r2SCAN+rVV10 run on Ti2Sc2O7 (C2/m) finished: E_f = -3.60 eV/atom
DFT (r2SCAN) run on Ir5Ru3 (I-4m2) finished: E_f = -0.04 eV/atom
HSE06+D3 run on Li2PO2N (Cmc2_1) finished: E_f = -2.08 eV/atom
r2SCAN+rVV10 run on Pb31GeSe32 (Pm-3m), spin-unpolarized finished: E_f = -0.65 eV/atom